First-principles data

Crystal  Case  Method  Remark  Segregation energy from a substitutional site in bulk MoSi2 (negative if bound) [eV]
Si-site Ru at the commensurate MoSi2(110)/TaN(0001) heterointerface, with tetragonal MoSi2 and Ta-terminated TaN of WC type  substitution at the most open Si site, coverage one solute per 0.71 nm², 4 and 9 surface cells matched, relative rotation 0.1°, TaN strained 2.8% and 2.5%  DFT-r2SCAN  not checked against measurements; an idealized interface, with no sites tried inside the TaN; may not be fully relaxed  -2.99